crystal & case & theory & remark & W 4f7/2 BE (vs. E$_F$, one-point calibration to experiment) [eV] & W 4f7/2 binding energy shift relative to the substrate peak [eV] \\
\hline
bare W(110) & surface W atom (bonded to H and 10 W, and to Si of the adsorbate; level with the adsorbate-free surface's top heavy atom; one of 2 alike) beside the adsorbed product of the step SiH2* → SiH* + H* (earlier: SiH4 dissociates at its bond to H, then the fragment gives H to the face), coverage 0.88 per nm² & PBEsol ΔSCF on r2SCAN+rVV10 geometries & its lab check passed, but had no case like this; the product may have lower forms & 31.13 & -0.26 \\